First-principles data

Formula; System; Method; Remark; Result
pristine rutile SnO2(110); etch step CCl4(g) → CCl3 (near the surface, with no covalent bond to it) + Cl (on 1 Sn), where the CCl3 is held as a cation (CCl4 breaking its C-Cl bond), 1.29 nm² supercell; transition-state theory on r2SCAN+rVV10; "not checked against measurements; sensitive to the slab's thickness"; "decadic logarithm of the barrier-crossing rate constant in s⁻¹ from the adsorbed state at 25 °C 5.9; decadic logarithm of the barrier-crossing rate constant in s⁻¹ from the adsorbed state at 250 °C 8.8; decadic logarithm of the barrier-crossing rate constant in s⁻¹ from the adsorbed state at 600 °C 10.3"
reaction Ir(MeCp)(chd)* → Ir(MeCp)* + chd* on Ir(211) precovered with 5.5 H per nm²; 1.82 nm² cell, chd: 1,3-cyclohexadiene; optB88-vdW//rev-vdW-DF2; "the same calculation in rev-vdW-DF2 missed its lab check on clean surfaces' barriers; an adsorbate's ring lies on the surface, and has nearly left its metal"; E_TS − E_IS, with the adsorbed reactant as initial state 0.39 eV
CH3CH2I* dissociating to CH2CH2I* + H* on Ru(0001) at 1.9 chd/nm²; 1.59 nm² cell, chd: 1,3-cyclohexadiene; harmonic transition-state theory on rev-vdW-DF2; "this method missed its lab check on clean surfaces' barriers; any barrier to entering the layer is left out; only an estimate, as no saddle converged; may be too fast, as any rise to the separated fragments isn't counted; a reactant or product has no intact minimum; further bonds break past the saddle"; log₁₀ of the reaction probability per gas-surface collision at 300 °C, without blocking by the layer -0.7
monoclinic zirconium(IV) oxide; Si_Zr-Sr_Zr, charge -2, C1 symmetry, atom: the defect's Si, with 4 O as neighbours; r²SCAN; the structure may be metastable in r2SCAN; "Einstein wavenumber ν̃_E in the stiffest direction with the remaining atoms held fixed 712 cm⁻¹; ν̃_E (intermediate-stiffness axis, all other atoms fixed) 641 cm⁻¹; Einstein-oscillator wavenumber ν̃_E for one atom vibrating along its axis of smallest force constant in an otherwise rigid lattice 546 cm⁻¹"
threefold-coordinated Si atom with one dangling bond and three C neighbours, near the interface between SiO2 and 4H-SiC(11-20); 0.8 Å into the 4H-SiC from interface 2, total charge -1, reaction: Si-H → H in one of that atom's back bonds; HSE06; "one path at one site in one model; this method missed its lab check"; back-reaction barrier, E_b,rev 0.23 eV
atomic N adsorbed on Al/Co-terminated CoAl(110) precovered with 3.3 I per nm²; 0.91 nm² cell; rev-vdW-DF2; -; "minimum adsorbate–surface N–Co distance 1.75 Å; minimum adsorbate–surface N–Al distance 2.04 Å"
W on Si's site near the interface of pseudomorphic Si0.75Ge0.25 on Si(001); 2.1 Å into the Si0.75Ge0.25 from interface 1, at a site bonded to 4 Si, Fermi level at the VBM of Si0.75Ge0.25, against bcc W and Si; HSE06; "one site in one model; a hybrid's energy for a metal is a doubtful reference; not checked against measurements"; "E_f (q = 0) 3.83 eV; E_f (q = -1) 4.64 eV"
amorphous SiO2 with an amorphous HfO2 overlayer; "O atom (bonded to 1 Si at 1.63 Å and 2 Hf at 2.15 to 2.17 Å; 4.7 Å from the defect's centre; 0.2 Å into the amorphous SiO2 from the interface) at an O vacancy with added 2 F (charge 0; 0.8 Å into the amorphous HfO2 from the interface) in a stack"; HSE06; "one small model of the interface; includes a wider rearrangement of the stack"; ground-state O partial charge from intrinsic atomic orbitals -0.85 e
beta-gallium sesquioxide; In_Ga-v_O, defect charge +1, electron spin 1/2, Ga site with 4 bonds to O averaging 1.84 Å plus O site with 3 bonds to Ga averaging 1.91 Å, symmetry close to Cs; r2SCAN on HSE06 geometries; this charge is never the stable one; "summed spin population Σρ(Ga) 0.17 electrons; summed spin population Σρ(In) 0.42 electrons; summed spin population Σρ(O) 0.41 electrons"
parallel-plate capacitor of wurtzite-type ZnO(0001) with both Ta(110) plates grounded; film of 8 cation planes, bcc Ta electrodes strained to match it, single polarization domain; r2SCAN+rVV10; not checked against measurements; average out-of-plane polar off-centering of cations relative to anions in the bulk 0.63 Å
hydroxyl-covered monoclinic HfO2(-111) with OH densities of 2.3 nm⁻² (terminal) and 2.3 nm⁻² (bridging); "surface O atom (bonded to 3 Hf, and to Si of the adsorbate; 0.9 Å below the adsorbate-free surface's top heavy atom) beside intact adsorbed SiH2(NEt2)2, surface coverage 0.57 nm⁻²"; r2SCAN+rVV10; -; "smallest bond length d(O–Hf) 2.31 Å; longest O–Hf bond 2.40 Å; O–Si bond length to the adsorbate 1.72 Å"
V_O near the Si2N2O/Si(001) interface; 1.8 Å into a-Si2N2O from interface 2, 2 Si neighbors, E_F = E_VBM(Si), O2 molecule reference; HSE06; "one site in one model; the defect moves or rebonds away from this site; its rebonding leaves an atom further out short of a bond; not checked against measurements"; E_f (q = +1) 4.19 eV
gallium mononitride; Ca_Ga-P_N, spin-polarized, total moment 1 μB at charge state +2 and 0 μB at charge state +1, not the lowest-energy structure but a metastable one at charge state +2; HISS + one-dimensional multiphonon theory with HSE06 coupling; "it has rearranged away from the named sites; one charge is never the lowest (negative U); such values missed their lab check badly, and real capture can be far faster"; direct MPE hole capture cross section at 300 K (initial charge +1) 4.9e-18 cm²
Ga-Zn-O in the amorphous phase (Ga:Zn at. ratio 2:1); "O atom (neighbours Ga at 1.82 Å (which has 4 O), Ga at 1.91 Å (4 O), Ga at 1.92 Å (4 O); 1.72 Å from the defect) at an O vacancy (charge +2; the missing O was bonded to 2 Ga and 1 Zn; nearest metals Ga at 1.8 Å, Zn at 2.3 Å, Ga at 2.4 Å, Ga at 3.1 Å and Ga at 3.1 Å)"; LAK with a full core hole on r2SCAN geometries; "such values missed their lab check; a learned potential made the glass"; "O K-edge absorption onset shift relative to the same atom without the defect 0.27 eV; O K-edge NEXAFS centroid shift referenced to the same atom without the defect 0.04 eV"
the reaction Ni(acac)2(g) + 1/2 Si2Cl6(g) + 9/2 H2(g) → NiSi(s) + 2 CH2CHCHCCH2(g) + 3 HCl(g) + 4 H2O(g); acac: acetylacetonate; ωB97M-V with measured sublimation enthalpies and rev-vdW-DF2's formation energy of the solid; this method missed its lab check; 298 K reaction enthalpy 3.96 eV
an O vacancy with added H and OH near the interface of SiO2 on Si(001) (model 2); 0.8 Å into the Si from interface 1; r²SCAN; "one site in one model; shallow levels aren't counted; a lower structure may be missing"; equilibrium charge state for any Fermi level position in the Si gap 0.00 e
4-layer stack of WSi2N4 in AbBcBbA CaAbAaC AbBcBbA BcCaCcB stacking; atomic planes listed from the bottom, A/B/C for anions and a/b/c for cations; r2SCAN+rVV10; -; lattice constant a (taken from the isolated layer and kept fixed) 2.895 Å
In–As bond cleavage in In(OH)2(H2O)-AsH2 (a cluster model of InAs) by OH⁻ in aqueous solution; 2 more waters included explicitly, 1 mol dm⁻³ etchant, proceeds by hydrolysis; r2SCAN-D4/SMD//B3LYP-D4; "this method missed its lab check; the change with temperature is unreliable; the metal has fewer neighbors than in many solids, so may react far more easily than its film; the metal may hold too few waters; ωB97M-V's barriers on metals are below measured ones"; log10 of the reaction rate per bond in 1/s from the Eyring equation at 80 °C with 1 M etchant -2.8
In-Zn-O in the amorphous phase (In:Zn at. ratio 1:2); "In atom (bonded to 4 O and 1 H; to 5 O without the defect; 1.86 Å from the defect) at an O vacancy with one H 2.9 Å away (charge -1; as H on metal; the missing O was bonded to 1 In and 3 Zn; the metals nearest to the vacant site are Zn at 1.5 Å, Zn at 1.6 Å, Zn at 1.9 Å, In at 2.7 Å and In at 2.9 Å)"; r²SCAN; "not checked against measurements; a learned potential made the glass; metals trap two of the electrons, and in HSE06 such forms are almost never as stable as charge +1; without the cell's charged background, about 0.2 eV higher per unit of positive charge; with the core hole its sign may differ"; "ΔE_B(In 1s, initial state) with respect to the pristine-film In average 0.36 eV; change in the atom's initial-state In 1s binding energy on introducing the defect 0.20 eV"
rock salt AlN with Ca on 16.7% of the cation sites and Ge on 16.7% of the cation sites; stress-free, one quasi-random Al32Ca8Ge8N48 cell; PBEsol; not checked against measurements; a-axis lattice constant 4.226 Å
bare (0001)-oriented cobalt surface; "surface Co atom (bonded to H and 9 Co, and to C of the adsorbate; level with the adsorbate-free surface's top heavy atom) beside the adsorbed product of the step NMe2* → MeN=CH2* + H* (earlier: NMe2 is adsorbed alone), surface coverage 1.19 nm⁻²"; PBEsol ΔSCF on r2SCAN+rVV10 geometries; "its lab check passed, but had no case like this; the product may have lower forms; about the mean of a spin-split line"; ΔBE(Co 2p3/2) vs. the substrate peak -0.09 eV
*MoBr4 → *MoBr3 + *Br on Mo(110) predosed with zinc to 14.3 atoms nm⁻²; 1.12 nm² surface supercell; harmonic transition-state theory on RPBE//rev-vdW-DF2; may be too fast, as any rise to the separated fragments isn't counted; "log10 of the forward rate constant in s⁻¹ at 200 °C 6.2; log10 of the forward rate constant in s⁻¹ at 300 °C 7.4; log10 of the forward rate constant in s⁻¹ at 400 °C 8.3; log10 of the reaction probability per gas-surface collision at 300 °C -4.5"
SnS-type GeSe monolayer, uncharged 180° domain wall; at +2% strain along the armchair axis with the other axis held, started on a row with an upper metal, two walls per 6 cells; PBEsol; "not checked against measurements; the wall may be at a saddle, and functionals differ widely"; "domain wall formation energy (< 0 when stripe domains are lower in energy) 40.78 meV/Å; maximum polar displacement between domain walls normalized to the single-domain value 0.58"
AlN(0001) with 3/4 ML of F (1 ML = one per top-layer Al atom); "surface Al atom (bonded to 3 N, and to O of the adsorbate; 1.8 Å below the adsorbate-free surface's top heavy atom; one of 2 alike) beside intact adsorbed MoO2Cl2, surface coverage 1.00 nm⁻²"; PBEsol ΔSCF on r2SCAN+rVV10 geometries; "its lab check passed, but had no case like this; the slab has an unscreened polarization field; the slab's own field lowers the top's lines by roughly 0.55 eV against the substrate's; its calibration, in a metal, may not carry over; a bond of the surface opens"; binding energy E_b of the aluminum 2p3/2 level with respect to the vacuum level of the surface without adsorbates (calibrated to one measured line) 80.04 eV